Simulation summary

[DFT (PBE)] TiZr2Al [R-3m], +1.6% uniaxial strain along [11-20]: density of states within about 0.4 eV of the Fermi level = 1.009 states/eV per atom, largest spin moment on one atom = 1.215 μB, energy relative to the unstrained cell = 1.058 meV/atom, uniaxial stress, positive in tension = 1.197 GPa
[PBE+D3(BJ)] Sn4S7Te [P3m1], +1.5% biaxial strain in the (0001) plane: density of states within about 0.4 eV of the Fermi level = 0.151 states/eV per atom, energy relative to the unstrained cell = 4.032 meV/atom, mean in-plane stress, positive in tension = 1.909 GPa
[DFT (PBE)] NiMoAl10 [No. 149], ε_biax = -1% in the (0001) plane: density of states within about 0.4 eV of the Fermi level = 0.495 states/eV per atom, energy relative to the unstrained cell = 1.445 meV/atom, mean in-plane stress, positive in tension = -1.612 GPa
[DFT (PBE)] Ti2AlN3 [No. 12]: density of states within about 0.4 eV of the Fermi level = 0.278 states/eV per atom, shear modulus (Hill average) = 183.0 GPa, Young's modulus (Hill average) = 445.4 GPa, Poisson's ratio (Hill average) = 0.217, longitudinal speed of sound in a polycrystal = 10.16 km/s, transverse speed of sound in a polycrystal = 6.106 km/s